Calculated properties

1. SrNaP (#189): the relaxation of a second structure type (r2SCAN) change in DFT band gap on going to the half-Heusler structure 0.28 eV, volume change on transformation to the half-Heusler structure 14.6 %